DFT results

1. splitting of Ru(CH3)Cl3* into RuCl3* + CH3* on the mixed aluminum/ruthenium-terminated RuAl(110) surface: rev-vdW-DF2 stretched Ru-C bond length in the TS geometry (bond breaking) 2.80 Å, magnitude of the imaginary vibrational wavenumber at the saddle point, slab kept rigid 103 cm^-1, net adsorbate charge at the transition state from Bader analysis -1.53 e, ZPE correction to E_a,fwd -0.05 eV
2. reaction Ru(CO)4* → Ru(CO)3* + CO* on Ru/Si-terminated CsCl-type RuSi(110) precovered with 16.5 Ru per nm², 0.97 nm² cell: rev-vdW-DF2 (remark: the program warned about an electronic state) stretched Ru-C bond length in the TS geometry (bond breaking) 2.69 Å, magnitude of the imaginary vibrational wavenumber at the saddle point, slab kept rigid 75 cm^-1, net adsorbate charge at the transition state from Bader analysis -1.20 e, ZPE correction to E_a,fwd -0.01 eV
3. reaction Ru(Me-amd)2(CO)2* → Ru(Me-amd)2(CO)* + CO* on Ru(0001) precovered with 4.4 C2H5 per nm², 1.59 nm² cell, Me-amd: N,N'-dimethylacetamidinate: rev-vdW-DF2 (remark: the barrier may be too high, as the path starts above the reactants' lowest state; the layer rearranges into a higher form than its reference, and a lower one may exist; the search may have missed a lower arrangement of the layer) stretched Ru-C bond length in the TS geometry (bond breaking) 2.51 Å, magnitude of the imaginary vibrational wavenumber at the saddle point, slab kept rigid 59 cm^-1, net adsorbate charge at the transition state from Bader analysis -0.65 e, ZPE correction to E_a,fwd -0.01 eV